| formula | functional | remark | result |
|---|---|---|---|
| Na adatom on free-standing monolayer 2H-MoTe2 | r²SCAN+rVV10 | not checked against measurements | E_form (neutral, bcc Na reference) -0.07 eV |
| Ba on Mo's site in free-standing monolayer 2H-MoS2 | rev-vdW-DF2 | the same atoms are lower as another defect; not checked against measurements | ΔHf of the neutral defect from bcc Ba and bcc Mo 5.34 eV |
| Ga_N in free-standing monolayer h-BN | HSE06 | depends on the cell's size; not checked against measurements | formation energy when neutral (from solid Ga and N2 gas) 8.76 eV |
| NH2-for-S substitution in a suspended 2H-WS2 monolayer | r²SCAN+rVV10 | a lower bound, as the guest's own compounds aren't counted; not checked against measurements | formation energy of the defect in its neutral state, W-rich, with N from N2 gas and H from H2 gas 0.29 eV; formation energy of the defect in its neutral state, S-rich, with N from N2 gas and H from H2 gas 1.57 eV |
| Cu adatom on free-standing monolayer InSe | HSE06 | the same atoms are lower as another defect; not checked against measurements | defect formation energy in the neutral charge state, with the Cu chemical potential set by fcc Cu 1.96 eV |
| Ge_Sn in free-standing monolayer SnO | r²SCAN+rVV10 | not checked against measurements | formation energy when neutral (from diamond-structure Ge and α-Sn) 0.54 eV |
| Mo_Se–V_Se complex with both defects in the same Se plane of free-standing monolayer 2H-MoSe2 | r²SCAN+rVV10 | not checked against measurements | formation energy when neutral (from bcc Mo and solid Se) 7.36 eV; formation energy at q = 0 under molybdenum-rich conditions 5.31 eV; formation energy at q = 0 under selenium-rich conditions 9.40 eV |
| Co_Se defect in a free-standing 2H-WSe2 monolayer | rev-vdW-DF2 | not checked against measurements | formation energy when neutral (from hcp Co and solid Se) 3.80 eV |
| Al_Hf defect in a free-standing 1T-HfS2 monolayer | r²SCAN+rVV10 | depends on the cell's size; a carrier spreads over the cell; not checked against measurements | formation energy when neutral (from fcc Al and hcp Hf) 3.55 eV |
| Ti on Se's site in free-standing monolayer 1T-PtSe2 | r²SCAN+rVV10 | depends on the cell's size; the same atoms are lower as another defect; not checked against measurements | formation energy when neutral (from hcp Ti and solid Se) 0.68 eV |
| Br_Se defect in a free-standing 1T-ZrSe2 monolayer | HSE06 | depends on the cell's size; a lower bound, as the guest's own compounds aren't counted; not checked against measurements | uncharged-defect formation energy (Zr-rich, μ_Br from solid Br) -2.36 eV; uncharged-defect formation energy (Se-rich, μ_Br from solid Br) -0.01 eV |
| free-standing phosphorene monolayer with Cl at one P site | r²SCAN+rVV10 | depends on the cell's size; not checked against measurements | formation energy when neutral (from Cl2 gas and black P) 0.34 eV; formation energy when neutral (with P from the monolayer itself and the rest from the elements) 0.44 eV |
| Ni_Pd point defect in a free-standing Cairo-pentagonal PdS2 monolayer | HSE06 | a hybrid suits the metal reservoir poorly; a lower bound, as the guest's own compounds aren't counted; not checked against measurements | energy of formation when neutral, sulfur-rich, taking nickel from its fcc crystal -1.14 eV; energy of formation when neutral, palladium-rich, taking nickel from its fcc crystal 0.15 eV |
| F_S defect in a free-standing 1T-SnS2 monolayer | rev-vdW-DF2 | depends on the cell's size; a carrier spreads over the cell; not checked against measurements | E_f(q=0), references F2 gas and α-S -2.20 eV |
| H_Se defect in a free-standing 1T-SnSe2 monolayer | r²SCAN+rVV10 | depends on the cell's size; a lower bound, as the guest's own compounds aren't counted; not checked against measurements | defect formation energy in the neutral charge state, Sn-rich limit, H2 gas as the H reservoir 1.13 eV; defect formation energy in the neutral charge state, Se-rich limit, H2 gas as the H reservoir 1.68 eV |
| Te_S in free-standing monolayer GaS | rev-vdW-DF2 | a lower bound, as the guest's own compounds aren't counted; not checked against measurements | uncharged-defect formation energy (Ga-rich, μ_Te from solid Te) -0.38 eV; uncharged-defect formation energy (S-rich, μ_Te from solid Te) 0.90 eV |